HSE06 predicts that a N dopant on an O site in α-Ga2O3 (q = +5, N displaced from the lattice site on relaxation, similar to a vacancy–interstitial complex) (remark: its small supercell probably lowers the symmetry) has a nitrogen–oxygen separation (2 closest O atoms neighbouring N or its initial position) of 1.26 Å, a spring constant for stretching between nitrogen and each of the 2 closest oxygen atoms adjacent to it or to its initial position of 43.5 eV/Å², a nitrogen–gallium separation (2 closest Ga atoms neighbouring N or its initial position) of 2.87 Å, a spring constant for stretching between nitrogen and each of the 2 closest gallium atoms adjacent to it or to its initial position of 0.4 eV/Å², a N···Ga contact distance for the 3rd to 4th closest of the Ga atoms adjacent to N or to its site before relaxation of 3.22 Å and a stretching constant k(N–Ga) for the 3rd–4th nearest Ga among atoms neighboring N or its starting site of 0.6 eV/Å².